At the HSE06-D3(BJ)//r2SCAN+rVV10 level, an inhibitor layer of chlorotrimethylsilane (bound by SiMe3Cl + H* → SiC3H9* + HCl) on a-HfO2 (6.7 OH/nm²) (1.19 nm² periodic slab model) (remark: r2SCAN+rVV10 missed its lab check on layers' densities and losses; one patch of a glass that a learned potential made) shows a mean reaction energy of the molecules added between 0 and 0.8 per nm² of -0.42 eV, a mean reaction energy of the molecules added between 0.8 and 1.7 per nm² of -0.44 eV, a mean reaction energy of the molecules added between 1.7 and 2.5 per nm² of -0.15 eV and a mean reaction energy of the molecules added between 2.5 and 3.3 per nm² of 0.14 eV. At the optB88-vdW//r2SCAN+rVV10 level, an inhibitor layer of acetone (bound by acetone → C3H5O* + ½ H2) on clean (111) surface of copper (1.48 nm² periodic slab model) (remark: r2SCAN+rVV10 missed its lab check on layers' densities and losses; the full layer is unfavourable at 200 °C and 100 Pa) shows a mean reaction energy of the molecules added between 4 and 4.7 per nm² of 0.10 eV and a mean reaction energy of the molecules added between 4.7 and 5.4 per nm² of 0.75 eV. At the rev-vdW-DF2//r2SCAN+rVV10 level, an inhibitor layer of methanethiol (bound by MeSH → CH3S* + ½ H2) on clean (110) surface of tungsten (1.48 nm² periodic slab model) (remark: r2SCAN+rVV10 missed its lab check on layers' densities and losses; its electronic state is in doubt) shows a mean reaction energy of the molecules added between 4.7 and 6.1 per nm² of -1.88 eV, a mean reaction energy of the molecules added between 6.1 and 6.7 per nm² of -1.06 eV, a mean reaction energy of the molecules added between 6.7 and 7.4 per nm² of -1.27 eV, a mean reaction energy of the molecules added between 7.4 and 8.1 per nm² of -0.61 eV and a mean reaction energy of the molecules added between 8.1 and 8.8 per nm² of 0.08 eV. According to r2SCAN+rVV10, an inhibitor layer of chlorotrimethylsilane (bound by SiMe3Cl + H* → SiC3H9* + HCl) on amorphous Si3N4 with surface densities of 4.3 NH2 and 4.3 NH per nm² (1.16 nm² periodic slab model) (remark: this method missed its lab check on layers' densities and losses; one patch of a glass that a learned potential made; the full layer is unfavourable at 200 °C and 100 Pa; the slab has a lower form; this layer may not form) has a mean reaction energy of the molecules added between 1.7 and 2.6 per nm² of 0.61 eV and a mean reaction energy of the molecules added between 2.6 and 3.4 per nm² of 1.03 eV. According to r2SCAN+rVV10, an inhibitor layer of butanoic acid (bound by nPrCOOH + OH* → C4H7O2* + H2O) on a-SiO2 (4.1 OH/nm²) (1.45 nm² periodic slab model) (remark: this method missed its lab check on layers' densities and losses; one patch of a glass that a learned potential made; the slab has a lower form) has a mean reaction energy of the molecules added between 0 and 0.7 per nm² of -0.29 eV, a mean reaction energy of the molecules added between 0.7 and 1.4 per nm² of -0.07 eV, a mean reaction energy of the molecules added between 1.4 and 2.1 per nm² of 0.20 eV, a mean reaction energy of the molecules added between 2.1 and 2.8 per nm² of -0.08 eV, a mean reaction energy of the molecules added between 2.8 and 3.4 per nm² of 0.16 eV and a mean reaction energy of the molecules added between 3.4 and 4.1 per nm² of 0.48 eV. According to optB88-vdW on rev-vdW-DF2 geometries, an ordered monolayer of the amine C4H11N (R-NH2 → RNH2*, R = butyl) on bare Ru(0001) (remark: not checked against measurements; a small difference, which magnifies errors) has a reaction energy ΔEr per molecule inserted into the monolayer (from 3.97 to 4.54 molecules/nm², negative if downhill) of -0.9 eV and a reaction energy ΔEr per molecule inserted into the monolayer (from 4.54 to 5.29 molecules/nm², negative if downhill) of -1.4 eV. According to rev-vdW-DF2//r2SCAN+rVV10, an inhibitor layer of CF3C2H4SH (bound by CF3C2H4SH + OH* → C3H4SF3* + H2O) on amorphous Al2O3 with 7.2 OH per nm² (1.11 nm² cell) (remark: r2SCAN+rVV10 missed its lab check on layers' densities and losses; one patch of a glass that a learned potential made; the full layer is unfavourable at 200 °C and 100 Pa; the slab has a lower form) has a mean reaction energy of the molecules added between 1.8 and 2.7 per nm² of 0.24 eV and a mean reaction energy of the molecules added between 2.7 and 3.6 per nm² of 0.45 eV. According to rev-vdW-DF2, an ordered monolayer of the thiol C18H38S (R-SH → RS* + ½ H2, R = octadecyl) on bare Ir(111) (remark: not checked against measurements; a thicker slab probably binds a little more strongly; a small difference, which magnifies errors) has a reaction energy ΔEr per molecule inserted into the monolayer (from 3.93 to 4.49 molecules/nm², negative if downhill) of -2.7 eV and a reaction energy ΔEr per molecule inserted into the monolayer (from 4.49 to 5.24 molecules/nm², negative if downhill) of -1.6 eV. At the HSE06-D3(BJ)//r2SCAN+rVV10 level, an inhibitor layer of acetic acid (bound by AcOH + OH* → C2H3O2* + H2O) on Cu2O(100) with bridging OH at an areal density of 5.6/nm², standing in for copper's native oxide (1.43 nm² periodic slab model) (remark: r2SCAN+rVV10 missed its lab check on layers' densities and losses) shows a mean reaction energy of the molecules added between 0 and 0.7 per nm² of -0.31 eV, a mean reaction energy of the molecules added between 0.7 and 1.4 per nm² of 0.52 eV, a mean reaction energy of the molecules added between 1.4 and 2.1 per nm² of -0.97 eV, a mean reaction energy of the molecules added between 2.1 and 2.8 per nm² of 0.16 eV, a mean reaction energy of the molecules added between 2.8 and 3.5 per nm² of -0.38 eV and a mean reaction energy of the molecules added between 3.5 and 4.2 per nm² of -0.53 eV. According to r2SCAN+rVV10, an inhibitor layer of HCOOH (bound by HCOOH → CHO2* + ½ H2) on bare TiN(100) slab (1.78 nm² periodic slab model) (remark: this method missed its lab check on layers' densities and losses; its electronic state is in doubt) has a mean reaction energy of the molecules added between 3.9 and 4.5 per nm² of -2.49 eV, a mean reaction energy of the molecules added between 4.5 and 5 per nm² of -2.46 eV, a mean reaction energy of the molecules added between 5 and 5.6 per nm² of -2.37 eV and a mean reaction energy of the molecules added between 5.6 and 6.2 per nm² of -0.15 eV. At the rev-vdW-DF2//r2SCAN+rVV10 level, an inhibitor layer of p-toluidine (bound by toluidine → C7H8N* + ½ H2) on clean (110) surface of molybdenum (1.54 nm² periodic slab model) (remark: r2SCAN+rVV10 missed its lab check on layers' densities and losses) shows a mean reaction energy of the molecules added between 0 and 0.7 per nm² of -3.39 eV, a mean reaction energy of the molecules added between 0.7 and 1.3 per nm² of -3.02 eV, a mean reaction energy of the molecules added between 1.3 and 2 per nm² of -2.15 eV and a mean reaction energy of the molecules added between 2 and 2.6 per nm² of 0.66 eV. At the rev-vdW-DF2 level, an ordered monolayer of the thiol C18H38S (R-SH → RS* + H*, R = octadecyl, H* on a surface anion) on ZrO2(-111) (monoclinic, clean surface) (remark: not checked against measurements; a small difference, which magnifies errors; at one density or more, protons moved, so the layer isn't quite the equation's product) shows a reaction energy ΔEr per molecule inserted into the monolayer (from 2.25 to 4.51 molecules/nm², negative if downhill) of -2.2 eV. At the optB88-vdW//r2SCAN+rVV10 level, an inhibitor layer of acetic acid (bound by AcOH + H* → C2H3O2* + H2) on H-passivated Si(100)-2×1 with each dimer atom bonded to one H (1.18 nm² periodic slab model) (remark: r2SCAN+rVV10 missed its lab check on layers' densities and losses; this layer may not form) shows a mean reaction energy of the molecules added between 0 and 0.8 per nm² of -0.83 eV, a mean reaction energy of the molecules added between 0.8 and 1.7 per nm² of -0.91 eV, a mean reaction energy of the molecules added between 1.7 and 2.5 per nm² of -0.89 eV, a mean reaction energy of the molecules added between 2.5 and 3.4 per nm² of -0.97 eV, a mean reaction energy of the molecules added between 3.4 and 4.2 per nm² of -0.85 eV and a mean reaction energy of the molecules added between 4.2 and 5.1 per nm² of -0.90 eV. According to rev-vdW-DF2, an ordered monolayer of the thiol C18H38S (R-SH → RS* + H*, R = octadecyl, H* on a surface anion) on bare anatase TiO2(101) (remark: not checked against measurements; a small difference, which magnifies errors; at one density or more, not every molecule is bonded to the surface; at one density or more, protons moved, so the layer isn't quite the equation's product) has a reaction energy ΔEr per molecule inserted into the monolayer (from 3.45 to 5.17 molecules/nm², negative if downhill) of -2.0 eV. At the r2SCAN+rVV10 on rev-vdW-DF2 geometries level, an ordered monolayer of the phosphonic acid C11H23O3P (R-PO(OH)2 → RPO3H* + ½ H2, R = undec-10-enyl) on pristine (0001) facet of Co (remark: not checked against measurements; a small difference, which magnifies errors) shows a reaction energy ΔEr per molecule inserted into the monolayer (from 3.17 to 3.81 molecules/nm², negative if downhill) of -3.2 eV and a reaction energy ΔEr per molecule inserted into the monolayer (from 3.81 to 4.76 molecules/nm², negative if downhill) of -2.5 eV.